Calculated properties

* melt-quenched amorphous InGaZnO4 (quench rate 270 K/ps), Zn atom (bonded to 3 O; to 4 O without the defect; 3.75 Å from the defect) at an O vacancy (charge 0; the missing O was bonded to 1 In, 1 Ga and 1 Zn; nearest metals Zn at 1.3 Å, Ga at 2.0 Å, In at 2.4 Å, Ga at 3.2 Å and Ga at 3.5 Å): r2SCAN (remark: such values missed their lab check; a learned potential made the glass) quadrupole coupling C_Q of ⁶⁷Zn 42.8 MHz, field-gradient asymmetry η 0.39